formula; space group; functional; remark; excess enthalpy over a mechanical mixture of P42/mnm BeO and P42/mnm BeTe [meV per atom]
Be4TeO3; Amm2; r2SCAN meta-GGA; doubtful: the cell and its end members may not have kept one structure; 663.7
Be2TeO; Cmmm; r2SCAN meta-GGA; doubtful: the cell and its end members may not have kept one structure; 446.3